When C9H12LiNO3 in P-1 is calculated with r²SCAN+rVV10, the modulus of rigidity (G) is 5.5 GPa, the Young's modulus is 14.5 GPa, the Poisson ratio (ν) is 0.31, the density ρ is 1.41 g/cm3, the bulk modulus (K) is 11.4 GPa and the elastic anisotropy (universal index) is 8.3. When Zr3IrGa5 in P-62m is calculated with r²SCAN, the modulus of rigidity (G) is 79.4 GPa, the Young's modulus is 200 GPa, the Poisson ratio (ν) is 0.26, the density ρ is 8.67 g/cm3, the bulk modulus (K) is 138 GPa and the elastic anisotropy (universal index) is 0.34. As measured, IrSb3 (Im-3) has a density of 9.35 g/cm³ (skutterudite) and a bulk modulus of 105 GPa (skutterudite). We ran r²SCAN on IrSb3 in Im-3 and found that its modulus of rigidity (G) is 68.8 GPa, its Young's modulus is 170 GPa, its Poisson ratio (ν) is 0.24, its density ρ is 9.13 g/cm3, its bulk modulus (K) is 108 GPa and its elastic anisotropy (universal index) is 0.12. When Ta2CoF12 in P-1 is calculated with r²SCAN+U+rVV10, the modulus of rigidity (G) is 17.7 GPa, the Young's modulus is 42.9 GPa, the Poisson ratio (ν) is 0.21, the density ρ is 5.47 g/cm3, the bulk modulus (K) is 24.0 GPa and the elastic anisotropy (universal index) is 0.52.